Relaxed structures from a DFT study of SiH2I adsorbed on Si-terminated NbSi2(10-12) precovered with 13.7 Si per nm²

They can include metastable forms and reference structures, such as a clean host or a free molecule. Learned potentials proposed many of the starting structures, and made any amorphous part.

A slab (H2INb27Si82), relaxed in rev-vdW-DF2 with the first 45 atoms held:
112
Lattice="14.3393 0 0 -4.658 10.7008 0 0 0 27.5" pbc="T T F"
Si 10.837 1.617 6
Si 6.56 2.243 6.037
Si -0.275 5.184 6
Si 9.787 5.81 6.037
Si 2.952 8.751 6
Si -1.325 9.377 6.037
Si 13.782 0.504 6.487
Si 2.67 4.071 6.487
Si 5.897 7.638 6.487
Nb 8.364 0.541 6.881
Si 4.105 1.081 6.863
Nb 11.592 4.108 6.881
Si 7.332 4.648 6.863
Nb 0.479 7.674 6.881
Si 10.559 8.215 6.863
Nb 0.284 2.986 7.313
Nb 3.511 6.553 7.313
Nb 6.738 10.12 7.313
Nb 1.702 0.082 7.744
Nb 4.929 3.648 7.744
Nb 8.156 7.215 7.744
Si 9.119 3.031 7.763
Si -1.993 6.598 7.763
Si 1.234 10.165 7.763
Si 12.238 1.901 8.138
Si 1.126 5.468 8.138
Si 4.353 9.035 8.138
Si 6.803 2.023 8.588
Si 2.526 2.649 8.626
Si 10.03 5.59 8.588
Si 5.753 6.216 8.626
Si -1.082 9.157 8.588
Si 8.981 9.783 8.626
Si 9.748 0.911 9.076
Si -1.364 4.478 9.076
Si 1.863 8.045 9.076
Nb 4.331 0.947 9.47
Si 0.071 1.487 9.451
Nb 7.558 4.514 9.47
Si 3.298 5.054 9.451
Nb 10.785 8.081 9.47
Si 6.525 8.621 9.451
Nb 10.589 3.393 9.901
Nb -0.523 6.96 9.901
Nb 2.704 10.526 9.901
Nb 11.997 0.48 10.333
Si 5.092 3.431 10.319
Nb 0.885 4.066 10.344
Si 8.332 7.011 10.322
Nb 4.111 7.631 10.326
Si -2.803 10.554 10.317
Si 8.205 2.282 10.704
Si 11.46 5.839 10.714
Si 0.317 9.427 10.701
Si 5.938 5.971 11.141
Si 2.794 2.445 11.173
Si 12.849 3.057 11.155
Si 1.726 6.639 11.166
Si 9.254 9.561 11.166
Si 4.931 10.178 11.174
Si 9.011 4.878 11.61
Si 5.754 1.349 11.675
Si -2.13 8.413 11.658
Nb 3.526 4.948 12.05
Nb 0.322 1.338 12.106
Si 10.399 1.899 12.093
Si -0.75 5.496 12.123
Nb 6.739 8.487 12.112
Si 2.493 9.023 12.106
Nb 3.342 0.24 12.414
Nb 6.582 3.808 12.44
Nb 9.775 7.348 12.518
Si 12.204 0.174 12.93
Nb 7.998 0.852 12.95
Si 1.213 3.784 12.876
Si 4.289 7.502 12.942
Nb 0.092 8.033 12.922
Nb 11.197 4.431 12.965
Si 7.465 6.177 13.041
Si 4.283 2.685 13.264
Si -3.564 9.708 13.35
Si 12.794 2.49 13.549
Si 8.853 3.268 13.539
Si 1.009 10.434 13.561
Si 1.718 6.015 13.679
Si -2.209 6.797 13.759
Si 5.31 10.06 13.808
Si 8.416 8.749 14.299
Si 1.584 1.962 14.446
Si 4.288 5.627 14.489
Si 6.201 7.601 14.69
Si -1.53 9.765 14.728
Si 14.007 0.356 14.765
Si 9.262 6.208 14.941
Si 6.872 5.042 15.058
Si 3.78 1.346 15.216
Si 1.438 7.847 15.216
Si 3.254 9.466 15.226
Si 0.777 4.188 15.282
Si 8.829 1.792 15.43
Si -1.725 3.961 15.383
Si 10.078 3.998 15.531
Si 6.693 0.739 15.562
Si -0.997 7.684 15.64
Si 10.847 0.571 15.767
Si 2.445 5.803 16.152
Si 5.317 9.117 16.344
Si 12.868 1.706 16.414
Si 9.807 6.743 17.163
H 11.186 6.28 17.513
I 9.759 9.169 17.818
H 8.81 6.054 18.04

A slab (H2INb27Si82), relaxed in rev-vdW-DF2 with the first 45 atoms held:
112
Lattice="14.3393 0 0 -4.658 10.7008 0 0 0 27.5" pbc="T T F"
Si 10.837 1.617 6
Si 6.56 2.243 6.037
Si -0.275 5.184 6
Si 9.787 5.81 6.037
Si 2.952 8.751 6
Si -1.325 9.377 6.037
Si 13.782 0.504 6.487
Si 2.67 4.071 6.487
Si 5.897 7.638 6.487
Nb 8.364 0.541 6.881
Si 4.105 1.081 6.863
Nb 11.592 4.108 6.881
Si 7.332 4.648 6.863
Nb 0.479 7.674 6.881
Si 10.559 8.215 6.863
Nb 0.284 2.986 7.313
Nb 3.511 6.553 7.313
Nb 6.738 10.12 7.313
Nb 1.702 0.082 7.744
Nb 4.929 3.648 7.744
Nb 8.156 7.215 7.744
Si 9.119 3.031 7.763
Si -1.993 6.598 7.763
Si 1.234 10.165 7.763
Si 12.238 1.901 8.138
Si 1.126 5.468 8.138
Si 4.353 9.035 8.138
Si 6.803 2.023 8.588
Si 2.526 2.649 8.626
Si 10.03 5.59 8.588
Si 5.753 6.216 8.626
Si -1.082 9.157 8.588
Si 8.981 9.783 8.626
Si 9.748 0.911 9.076
Si -1.364 4.478 9.076
Si 1.863 8.045 9.076
Nb 4.331 0.947 9.47
Si 0.071 1.487 9.451
Nb 7.558 4.514 9.47
Si 3.298 5.054 9.451
Nb 10.785 8.081 9.47
Si 6.525 8.621 9.451
Nb 10.589 3.393 9.901
Nb -0.523 6.96 9.901
Nb 2.704 10.526 9.901
Nb 12.004 0.479 10.316
Si 5.081 3.428 10.307
Nb 0.889 4.068 10.344
Si 8.324 7.016 10.331
Nb 4.115 7.635 10.324
Si -2.805 10.55 10.315
Si 8.214 2.271 10.703
Si 11.464 5.84 10.705
Si 0.315 9.425 10.7
Si 12.855 3.053 11.107
Si 5.942 5.978 11.148
Si 2.794 2.442 11.172
Si 1.728 6.644 11.164
Si 9.242 9.544 11.172
Si 4.932 10.171 11.197
Si 9.003 4.889 11.609
Si -2.134 8.407 11.648
Si 5.752 1.336 11.675
Nb 0.321 1.326 12.118
Si 10.43 1.878 12.138
Nb 3.537 4.96 12.066
Si -0.745 5.505 12.118
Si 2.49 9.044 12.111
Nb 6.742 8.499 12.176
Nb 3.333 0.234 12.418
Nb 6.581 3.786 12.401
Nb 9.769 7.339 12.509
Si 12.248 0.222 12.885
Si 1.248 3.768 12.875
Nb 11.201 4.44 12.947
Si 4.22 7.491 12.924
Nb 0.08 8.032 12.917
Nb 8.004 0.847 12.966
Si 7.464 6.152 13.102
Si 4.279 2.692 13.257
Si -3.533 9.66 13.347
Si 12.827 2.577 13.47
Si 8.847 3.293 13.531
Si 0.998 10.434 13.567
Si 1.692 6.021 13.669
Si -2.224 6.805 13.753
Si 5.439 10.283 13.891
Si 8.467 8.649 14.384
Si 1.523 1.935 14.479
Si 4.341 5.62 14.534
Si 5.972 7.719 14.629
Si 13.979 0.27 14.749
Si -1.524 9.766 14.744
Si 6.728 4.743 14.928
Si 3.759 1.355 15.211
Si 8.709 6.261 15.229
Si 1.442 7.861 15.204
Si 3.274 9.481 15.216
Si 0.764 4.186 15.26
Si 12.574 4.019 15.371
Si 6.664 0.737 15.549
Si 8.747 1.911 15.5
Si 9.986 4.194 15.502
Si -0.992 7.675 15.638
Si 10.577 0.502 16.049
Si 2.437 5.812 16.136
Si 12.632 1.69 16.151
Si 5.166 8.976 16.562
Si -0.453 1.515 18.134
H 0.733 2.424 18.148
I -4.242 9.885 18.16
H 13.089 1.716 19.381

A slab (H2INb27Si82), relaxed in rev-vdW-DF2 with the first 45 atoms held:
112
Lattice="14.3393 0 0 -4.658 10.7008 0 0 0 27.5" pbc="T T F"
Si 10.837 1.617 6
Si 6.56 2.243 6.037
Si -0.275 5.184 6
Si 9.787 5.81 6.037
Si 2.952 8.751 6
Si -1.325 9.377 6.037
Si 13.782 0.504 6.487
Si 2.67 4.071 6.487
Si 5.897 7.638 6.487
Nb 8.364 0.541 6.881
Si 4.105 1.081 6.863
Nb 11.592 4.108 6.881
Si 7.332 4.648 6.863
Nb 0.479 7.674 6.881
Si 10.559 8.215 6.863
Nb 0.284 2.986 7.313
Nb 3.511 6.553 7.313
Nb 6.738 10.12 7.313
Nb 1.702 0.082 7.744
Nb 4.929 3.648 7.744
Nb 8.156 7.215 7.744
Si 9.119 3.031 7.763
Si -1.993 6.598 7.763
Si 1.234 10.165 7.763
Si 12.238 1.901 8.138
Si 1.126 5.468 8.138
Si 4.353 9.035 8.138
Si 6.803 2.023 8.588
Si 2.526 2.649 8.626
Si 10.03 5.59 8.588
Si 5.753 6.216 8.626
Si -1.082 9.157 8.588
Si 8.981 9.783 8.626
Si 9.748 0.911 9.076
Si -1.364 4.478 9.076
Si 1.863 8.045 9.076
Nb 4.331 0.947 9.47
Si 0.071 1.487 9.451
Nb 7.558 4.514 9.47
Si 3.298 5.054 9.451
Nb 10.785 8.081 9.47
Si 6.525 8.621 9.451
Nb 10.589 3.393 9.901
Nb -0.523 6.96 9.901
Nb 2.704 10.526 9.901
Nb 12.004 0.479 10.315
Si 5.081 3.428 10.308
Nb 0.889 4.068 10.344
Si 8.324 7.015 10.331
Nb 4.114 7.635 10.325
Si -2.805 10.55 10.315
Si 8.215 2.271 10.702
Si 11.464 5.84 10.706
Si 0.314 9.425 10.701
Si 12.855 3.052 11.107
Si 5.942 5.978 11.148
Si 2.794 2.442 11.173
Si 1.727 6.644 11.164
Si 9.242 9.543 11.172
Si 4.933 10.171 11.196
Si 9.004 4.889 11.609
Si -2.135 8.407 11.648
Si 5.752 1.336 11.675
Nb 0.321 1.326 12.117
Si 10.43 1.877 12.139
Nb 3.536 4.96 12.066
Si -0.745 5.505 12.118
Si 2.49 9.044 12.111
Nb 6.742 8.499 12.176
Nb 3.332 0.234 12.419
Nb 6.581 3.786 12.401
Nb 9.768 7.339 12.509
Si 12.249 0.222 12.883
Si 1.246 3.768 12.875
Nb 11.202 4.44 12.948
Si 4.22 7.491 12.924
Nb 0.08 8.032 12.918
Nb 8.004 0.847 12.965
Si 7.464 6.151 13.102
Si 4.28 2.692 13.258
Si -3.535 9.66 13.346
Si 12.831 2.58 13.47
Si 8.847 3.294 13.532
Si 0.998 10.435 13.568
Si 1.692 6.021 13.67
Si -2.224 6.805 13.752
Si 5.441 10.287 13.889
Si 8.467 8.651 14.384
Si 1.525 1.935 14.478
Si 4.343 5.618 14.533
Si 5.972 7.72 14.629
Si 13.979 0.275 14.747
Si -1.527 9.767 14.744
Si 6.729 4.744 14.93
Si 3.76 1.355 15.211
Si 8.709 6.263 15.228
Si 1.441 7.861 15.205
Si 3.277 9.477 15.21
Si 0.764 4.186 15.259
Si 12.575 4.016 15.374
Si 8.75 1.909 15.498
Si 9.986 4.196 15.504
Si 6.669 0.732 15.55
Si -0.994 7.675 15.638
Si 10.58 0.499 16.049
Si 2.439 5.812 16.136
Si 12.634 1.69 16.155
Si 5.165 8.974 16.564
Si -0.451 1.505 18.138
H 0.741 2.406 18.156
I -4.252 9.87 18.163
H 13.089 1.708 19.382

A slab (H2INb27Si82), relaxed in rev-vdW-DF2 with the first 45 atoms held:
112
Lattice="14.3393 0 0 -4.658 10.7008 0 0 0 27.5" pbc="T T F"
Si 10.837 1.617 6
Si 6.56 2.243 6.037
Si -0.275 5.184 6
Si 9.787 5.81 6.037
Si 2.952 8.751 6
Si -1.325 9.377 6.037
Si 13.782 0.504 6.487
Si 2.67 4.071 6.487
Si 5.897 7.638 6.487
Nb 8.364 0.541 6.881
Si 4.105 1.081 6.863
Nb 11.592 4.108 6.881
Si 7.332 4.648 6.863
Nb 0.479 7.674 6.881
Si 10.559 8.215 6.863
Nb 0.284 2.986 7.313
Nb 3.511 6.553 7.313
Nb 6.738 10.12 7.313
Nb 1.702 0.082 7.744
Nb 4.929 3.648 7.744
Nb 8.156 7.215 7.744
Si 9.119 3.031 7.763
Si -1.993 6.598 7.763
Si 1.234 10.165 7.763
Si 12.238 1.901 8.138
Si 1.126 5.468 8.138
Si 4.353 9.035 8.138
Si 6.803 2.023 8.588
Si 2.526 2.649 8.626
Si 10.03 5.59 8.588
Si 5.753 6.216 8.626
Si -1.082 9.157 8.588
Si 8.981 9.783 8.626
Si 9.748 0.911 9.076
Si -1.364 4.478 9.076
Si 1.863 8.045 9.076
Nb 4.331 0.947 9.47
Si 0.071 1.487 9.451
Nb 7.558 4.514 9.47
Si 3.298 5.054 9.451
Nb 10.785 8.081 9.47
Si 6.525 8.621 9.451
Nb 10.589 3.393 9.901
Nb -0.523 6.96 9.901
Nb 2.704 10.526 9.901
Nb 12.001 0.482 10.331
Si 5.086 3.429 10.304
Si 8.325 7.009 10.326
Nb 4.113 7.636 10.323
Si -2.809 10.549 10.32
Nb 0.888 4.065 10.351
Si 8.212 2.276 10.7
Si 11.465 5.84 10.698
Si 0.323 9.424 10.698
Si 5.943 5.975 11.138
Si 2.779 2.429 11.194
Si 12.86 3.064 11.157
Si 1.724 6.639 11.156
Si 9.237 9.549 11.168
Si 4.931 10.17 11.192
Si 9.005 4.884 11.602
Si -2.141 8.403 11.647
Si 5.759 1.334 11.677
Nb 0.314 1.328 12.144
Si 10.41 1.904 12.107
Nb 3.541 4.966 12.067
Si -0.749 5.502 12.117
Si 2.49 9.04 12.1
Nb 6.739 8.48 12.16
Nb 3.366 0.203 12.396
Nb 6.587 3.788 12.402
Nb 9.766 7.341 12.503
Si 12.215 0.179 12.908
Si 1.267 3.804 12.882
Nb 11.197 4.44 12.925
Si 4.205 7.476 12.925
Nb 0.076 8.043 12.922
Nb 8.005 0.862 12.961
Si 7.469 6.143 13.079
Si 4.29 2.712 13.217
Si -3.587 9.685 13.338
Si 12.722 2.48 13.549
Si 8.855 3.309 13.535
Si 1.03 10.429 13.57
Si 1.722 6.066 13.666
Si -2.219 6.785 13.75
Si 5.33 10.113 13.839
Si 8.469 8.637 14.387
Si 4.354 5.618 14.542
Si 1.278 2.108 14.589
Si 6.002 7.655 14.619
Si -1.642 9.666 14.705
Si 13.901 0.274 14.794
Si 6.774 4.767 14.935
Si 3.449 1.337 14.993
Si 8.81 6.246 15.157
Si 1.468 7.901 15.196
Si 0.703 4.328 15.293
Si 3.266 9.545 15.283
Si 12.563 3.999 15.365
Si 6.709 0.818 15.528
Si 8.818 1.924 15.5
Si 10.059 4.192 15.507
Si -0.971 7.645 15.647
Si 10.764 0.61 15.815
Si 2.446 5.856 16.154
Si 12.793 1.722 16.402
Si 5.304 9.125 16.418
Si 4.19 1.66 17.19
H 5.103 2.829 17.342
H 4.716 0.43 17.843
I 2.087 2.223 18.44
